DFT results

R-3m NaInSe2(01-12) on C2/c Bi2Se3O10(100) by r2SCAN+rVV10 with HSE06 band edges → hole barrier from NaInSe₂ into Bi₂Se₃O₁₀ 2.12 eV
F-43m GaAs(110) on I-42d CdSiAs2(110) by r2SCAN+rVV10 with dielectric-dependent hybrid r2SCAN band edges (remark: not checked against measurements) → hole barrier from GaAs into CdSiAs₂ 0.19 eV, electron barrier from CdSiAs₂ into GaAs 0.00 eV